[DFT-r2SCAN] ScZrIn (space group P63/mmc): logarithmic volume derivative of the magnetic moment = 1.17, modulus of hydrostatic compression = 83.8 GPa
[r2SCAN+U] quadruple perovskite Mn4Cu3TmO12 (space group Im-3) (remark: 4f moments left out): logarithmic volume derivative of the magnetic moment = 0.74, modulus of hydrostatic compression = 223 GPa
[DFT-r2SCAN] orthorhombic Y7C2Sb3 (space group Cmmm): logarithmic volume derivative of the magnetic moment = 3.14, modulus of hydrostatic compression = 64.9 GPa
[r2SCAN+rVV10] orthorhombic La5Ge2Sb2 (space group Cmce): logarithmic volume derivative of the magnetic moment = -5.87, modulus of hydrostatic compression = 43.0 GPa